formula	space group	functional	ρ_calc [g/cc]	mean nearest-neighbor separation [Å]	lattice parameter a [Å]	lattice parameter c [Å]	mean distance d_avg of the 6 nearest atoms from the Co site [Å]
Co2CrGaO6	R3	DFT-PBEsol	6.217	1.905	4.857	13.16	1.926